First-principles data

Ru3O4 (C2/m) by r²SCAN → volume 12.0 Å3/atom
Y3HfPt4PbBi3 (P-4m2) by r²SCAN → theoretical density 11.70 g/cm3, E_compound − E_competing phases 18 meV per atom, cohesive energy 5.32 eV atom⁻¹, density of states at the Fermi level 0.01 per eV per atom
nitrogen dioxide (Pnma), (111) surface plane by r²SCAN+rVV10 → surface energy per unit area 0.21 J m⁻²
bismuth antimonide (R-3m) by r²SCAN+D4 → bulk elastic modulus 28 GPa
Ni3Pd4Ga (Im-3m), (211) surface, no spin by PBEsol → surface energy per unit area 1.98 J m⁻²
Pt3GeSe5 (Cm) by r²SCAN+rVV10 → formation energy from the elements -0.48 eV atom⁻¹
vanadium phosphorus trisulfide (Pnnm) by r²SCAN+rVV10 → volume 18.5 Å3/atom
MoRu40Si39 (I4/m) by r²SCAN → modulus of rigidity (G) 117 GPa, modulus of elasticity in tension 308 GPa
Fe2Ga3Al5 (P4/nmm) by r²SCAN → volume 14.7 Å3/atom
Co3CuN (Pm-3m), (111) surface by r²SCAN → work function Φ 5.29 eV
TcMn4OsZn2C (Pmmm) by r²SCAN → stabilisation energy of spiral magnetic order with respect to the lowest-energy collinear order 0.0 meV per magnetic atom, spin rotation per unit length along the spiral propagation direction 0 ° per nm, deviation from collinearity of the nearest mutually rotated spins in the spin spiral 0.00 °, portion of the energy cost of twisting the magnetic order offset by frustrated couplings 25 %
Na3LiFe4O12 (R3) by r²SCAN → formation energy from the elements -1.51 eV atom⁻¹
K3OsNb2O9 (P4/mmm) by r²SCAN → volume 12.4 Å3/atom
Ag2HgZnCl4 (I-42m), (310) surface plane by r²SCAN → surface energy per unit area 0.00 J m⁻²
Al2MoSe4 (P-1) by r²SCAN+rVV10 → formation energy from the elements -0.80 eV atom⁻¹
Zn2AuSbO6 (Cc) by r²SCAN+rVV10 → volume 11.6 Å3/atom
strontium orthosilicate (I4/mmm) by r²SCAN → formation energy from the elements -3.06 eV atom⁻¹; vs measured: Sr2SiO4 (phase not stated): formation enthalpy = -549.99 kcal/mol (298 K)
Ca2RuH6 (Fm-3m) by r²SCANh → decomposition energy per H2 released 2.27 eV per molecule, first-step weight loss due to H2 release 3.23 %
YNbO3 (Pca21) by r²SCAN → formation energy from the elements -3.31 eV atom⁻¹
CuAu2GeP2 (P-1) by r²SCAN+rVV10 → theoretical density 9.29 g/cm3, E_compound − E_competing phases 65 meV per atom, cohesive energy 3.89 eV atom⁻¹, density of states at the Fermi level 0.22 per eV per atom
TiRu2O6 (Cmmm) by r²SCAN → formation energy from the elements -1.87 eV atom⁻¹
Rb2Mg3GeP4 (C222) by derived from AFQMC on cohesion (with the RPA's size correction) → correlation part of the cohesive energy 1.40 eV atom⁻¹
ZnVN2 (Pna21), double counting: following, bands: pbesol, kelvin: 600 by PBEsol+DMFT at 600 K → minimum of the magnetic-ion character at the VBM and at the CBM (DMFT, 0 if gapless or if the gap is set by a wide band) 0.00 %
SmMgAu4Al5 (I-4m2) by PBEsol → formation energy from the elements -0.58 eV atom⁻¹